| compound | symmetry | functional | remark | formation energy referenced to the P63/mmc phases of Nb₂GaC and Nb₂GaB [meV per atom] |
|---|---|---|---|---|
| BC₅Ga₆Nb₁₂ | No. 162 | optB88-vdW | doubtful: it includes the strain energy of another functional's geometry | -6.303 |
| BCGa₂Nb₄ | No. 162 | optB88-vdW | doubtful: it includes the strain energy of another functional's geometry | -14.40 |